Calculations on In4S4TeSe (Imm2, orthorhombic) with PET-OMAD-S (machine-learned potential) yield an isotropic aggregate VS of 1.571 km/s and a ΘD (elastic) of 165.7 K.

With DFT-PBEsol, we obtain for MgCdSi2Sb2As2 (C2) an isotropic aggregate VS of 2.309 km/s and a ΘD (elastic) of 257.8 K.

With r²SCAN+D3(BJ), we obtain for Hf2InN2 (P2/m, monoclinic) an isotropic aggregate VS of 2.548 km/s and a ΘD (elastic) of 330.1 K.

With DFT-PBEsol, we obtain for Ga5Al3P8 (R3m, rhombohedral) an isotropic aggregate VS of 3.798 km/s and a ΘD (elastic) of 460.9 K.